First-principles data

We ran HSE06 on rhombohedral Mo₂Hf₃C₂N₃ (space group #160) (same cell size and shape as Hf₃Cr₂C₂N₃) and found that its mean density of states in a window of roughly ±0.2 eV centred on EF is 0.344 states/eV per atom.